TASK gives interstitial H near the interface of Al2O3 on GaN(0001) (2.0 Å into the amorphous Al2O3 from interface 2, the N face, (000-1), of GaN against Al2O3, bonded to 1 O at charge +1, bonded to 2 Al at charge -1) (remark: one site in one model; one charge is only metastable; the same calculation in HSE06 missed its lab check) an energy of the +1/0 transition level relative to the valence-band edge of GaN of 3.71 eV. r2SCAN predicts that an O vacancy near the interface of SiO2 deposited on the polar faces of GaN (depth 0.7 Å in a-SiO2 from interface 1 with the Ga face (0001) of GaN, site with 2 Ga and 1 Si neighbours) (remark: one site in one model; the same calculation in HSE06 missed its lab check) has an energy of the +2/0 transition level relative to the valence-band edge of GaN of 1.18 eV.